amorphous phase of InGaZnO₄ (3 K/ps quench), O atom (bonded to 1 In, 1 Ga and 2 Zn; 3.04 Å from the defect) at an O vacancy holding two H (charge 0; as two H on metals; the missing O was bonded to 2 In and 1 Zn; nearest metals In at 2.0 Å, In at 2.1 Å, Zn at 2.2 Å, Ga at 2.9 Å and Zn at 3.3 Å)
functional: r²SCAN
remark: not checked against measurements; a learned potential made the glass; with the core hole its sign may differ
initial-state O 1s binding-energy shift (relative to its element's mean in the defect-free film): 0.58 eV
initial-state O 1s binding-energy shift (relative to the same atom without the defect): -0.05 eV